Computed values

KSrRhH6 (F-43m) was studied in DFT-LDA (remark: doubtful: it includes the strain energy of another functional's geometry), where its formation energy equals -0.73 eV/atom.
Na4TaNb3Se6Te2 (Cm) was studied in SevenNet-l3i5 (machine-learned potential), where its formation energy equals -0.88 eV/atom.